Computed values

* an O vacancy with added F near the interface of orthorhombic HfO2(100) on amorphous SiO2, 0.3 Å into the orthorhombic HfO2 from interface 1: r2SCAN (remark: one site in one model; shallow levels aren't counted) stable charge across the gap of orthorhombic HfO2 1 e